First-principles data

With r2SCAN meta-GGA, we obtain for Rb₂Pa(IO₃)₆ (R-3) a depth of the other spin channel's band edge below the valence band maximum of 3.42 eV and an opposite-spin conduction band edge above the CBM of 0.01 eV.

With r2SCAN+U+rVV10, we obtain for HgCoBr₄ (P-42c) a depth of the other spin channel's band edge below the valence band maximum of 0.07 eV and an opposite-spin conduction band edge above the CBM of 0.10 eV.

With r2SCAN+U, we obtain for Tl₄MnPu₃O₁₂ (Im-3m) a depth of the other spin channel's band edge below the valence band maximum of 0.15 eV and an opposite-spin conduction band edge above the CBM of 0.91 eV.

Calculations on C7H14CuN4S2 (P21) with r2SCAN+rVV10 yield a depth of the other spin channel's band edge below the valence band maximum of 0.15 eV and an opposite-spin conduction band edge above the CBM of 2.97 eV.

With r2SCAN+rVV10, we obtain for BaHgUBr6 (P-31c) a depth of the other spin channel's band edge below the valence band maximum of 0.18 eV and an opposite-spin conduction band edge above the CBM of 0.88 eV.

Calculations on C₁₀H₁₁Br₂CuNO₅S (P-1) with r2SCAN+rVV10 yield a depth of the other spin channel's band edge below the valence band maximum of 0.06 eV and an opposite-spin conduction band edge above the CBM of 1.03 eV.

Calculations on Na₂CoPt₂O₆ (C2/m) with r2SCAN+U yield a depth of the other spin channel's band edge below the valence band maximum of 0.14 eV and an opposite-spin conduction band edge above the CBM of 0.00 eV.

With r2SCAN meta-GGA, we obtain for SrIrF₆ (Fm-3m) a depth of the other spin channel's band edge below the valence band maximum of 0.26 eV and an opposite-spin conduction band edge above the CBM of 2.67 eV.

With r2SCAN+U, we obtain for Fe3V2W(PO4)6 (R3) a depth of the other spin channel's band edge below the valence band maximum of 0.35 eV and an opposite-spin conduction band edge above the CBM of 0.19 eV.

With r2SCAN+U+rVV10, we obtain for TlCu(SO₄)(OH) (P2₁/m) a depth of the other spin channel's band edge below the valence band maximum of 0.02 eV and an opposite-spin conduction band edge above the CBM of 2.02 eV.

With r2SCAN+U, we obtain for CsAlVF₆ (Imma) a depth of the other spin channel's band edge below the valence band maximum of 5.32 eV and an opposite-spin conduction band edge above the CBM of 0.23 eV.

With r2SCAN+rVV10, we obtain for PuBr₂Cl₆ (C2/c) a depth of the other spin channel's band edge below the valence band maximum of 0.00 eV and an opposite-spin conduction band edge above the CBM of 1.12 eV.